First-principles data

rhombohedral ordered CoGe0.25Si0.75 (No. 146) ((0001) biaxial strain, ε = -0.75%) was studied in DFT (PBE), where its volume per atom equals 11 Å3/atom.
A 2D slab of ordered In0.75Ga0.25Te (-3% in-plane biaxial strain) was studied in hybrid DFT (HSE06) (remark: doubtful), where its valence band maximum below the vacuum level equals 5.8 eV.
rhombohedral MnCo3 (No. 166) ((0001) biaxial strain, ε = -0.5%) was studied in DFT (PBEsol), where its lattice constant a equals 7.872 Å, its cell length c equals 2.444 Å, its crystallographic density Dx equals 8.801 g/cc, its average nearest-neighbor distance equals 2.414 Å, its shortest bond length from Co to its first coordination sphere equals 2.414 Å and its longest Co bond length in the first coordination shell equals 2.444 Å.
Within B3LYP, rock-salt yttrium nitride (No. 225) (uniaxial [110] strain of +1.6%, laterally clamped) is found to have a calculated band gap Eg of 1.6 eV. In experiments on unstrained YN (Fm-3m), the band gap is 1.5 eV.
tetragonal yttrium chromate(V) (No. 88) ((001) biaxial strain, ε = +1%) was studied in SCAN, where its electronic density of states near the Fermi level (within about 0.4 eV) equals 0.238 states/eV per atom, its spin polarisation near the Fermi level equals 99.99 % and its maximum spin magnetic moment on a single atom equals 1.006 Bohr magnetons.
Within PET-OMat-S (machine-learned potential), rhombohedral CdNiO2 (No. 166) ((0001) biaxial strain, ε = -1.2%) is found to have a volume per atom of 11 Å3/atom.
Within PET-OMAD-S+D3(BJ) (machine-learned potential), trigonal ordered In0.25Ga0.75Se0.75S0.25 (No. 156) ((0001) biaxial strain, ε = +0.75%) is found to have a strain energy of 0.864 meV atom⁻¹ and a mean biaxial stress (tension positive) of 0.798 GPa.
Within PBE+U, orthorhombic Rb3VO3F2 (No. 42) is found to have a maximum spin magnetic moment on a single atom of 0.000 Bohr magnetons.
Within DFT (PBE), orthorhombic barium peroxide (No. 62) (P = 4.5 GPa) (remark: doubtful) is found to have a me* of 2.10 m0.
trigonal In3Al3NSb5 (No. 156) was studied in DFT-LDA, where its electronic density of states near the Fermi level (within about 0.4 eV) equals 0.149 states/eV per atom.
Within DFT (PBE), Mn2GaAl (Pmmm) (spins alternating (001) planes) is found to have a magnetic moment per atom of 0.0 μ_B/atom.
Within DFT (PBEsol), NiCu (Pmmn) (+0.75% biaxial strain in the (001) plane) is found to have a lattice constant a of 2.499 Å, a lattice parameter b of 4.108 Å, a cell length c of 4.272 Å, a crystallographic density Dx of 9.255 g/cc, an average nearest-neighbor distance of 2.450 Å and a shortest bond length from Ni to its first coordination sphere of 2.450 Å.
WTe2 (Pa-3) was studied in rVV10, where its K0 equals 95 GPa.
Within rev-vdW-DF2, hexagonal ordered Ge0.5Si0.5N (No. 187) is found to have a ΔHf of 0.2 eV per atom.
rhombohedral NbBSi2 (No. 160) ((0001) biaxial strain, ε = +1.5%) was studied in PET-OMAD-S (machine-learned potential), where its strain energy equals 2.599 meV atom⁻¹ and its mean biaxial stress (tension positive) equals 1.902 GPa.
Within rev-vdW-DF2, monoclinic SnMoS4 (No. 10) (constrained to the SnMoSe4 lattice) is found to have an electronic density of states near the Fermi level (within about 0.2 eV) of 0.371 states/eV per atom.
Within HSE06@PBE, rhombohedral Ag6BiSbSe6 (No. 146) (strained +3% in shear between [11-20] and [1-100]) is found to have a calculated direct band gap of 1.931 eV.
tetragonal PbAl2TiO6 (No. 123) (P = 2.5 GPa) was studied in SevenNet-l3i5 (machine-learned potential), where its volume per atom equals 10 Å3/atom.
trigonal TaW2MoSe8 (No. 156) ((0001) biaxial strain, ε = -2.4%) was studied in GFN1-xTB (tight binding), where its volume per atom equals 18 Å3/atom.
Within DFT (r2SCAN), rhombohedral bismuth ferrite (No. 161) ((0001) biaxial strain, ε = +0.75%) is found to have a magnetic moment per atom of 0.0 μ_B/atom. When BiFeO3 (perovskite) is measured, the saturation moment per atom is 0.01 μB (in a saturating field, 5 K, weak ferromagnetism of canted antiferromagnet, epitaxial film, SQUID magnetometry).
Within DFT-LDA, cubic Na3In (No. 225) is found to have a calculated band gap Eg of 0.0 eV.
Ba2TiSnO6 (P4/mmm) (-2.4% biaxial strain in the (100) plane) was studied in DFT (PBE), where its cell length c equals 7.975 Å, its crystallographic density Dx equals 6.679 g/cc, its average nearest-neighbor distance equals 2.152 Å, its shortest bond length from Ti to its first coordination sphere equals 1.920 Å, its longest Ti bond length in the first coordination shell equals 2.090 Å and its εzz (z normal to the (100) plane) equals 1.785 %.
Within DFT (PBEsol), In2Si2O7 (C2/m) is found to have a shortest bond length from Si to its first coordination sphere of 1.620 Å and a longest Si bond length in the first coordination shell of 1.646 Å.
hexagonal ordered Sn1.5Ge0.5C (No. 186) ((0001) biaxial strain, ε = -1.5%) was studied in DFT (r2SCAN), where its electronic density of states near the Fermi level (within about 0.4 eV) equals 0.197 states/eV per atom, its strain energy equals 5.761 meV atom⁻¹ and its mean biaxial stress (tension positive) equals -3.076 GPa.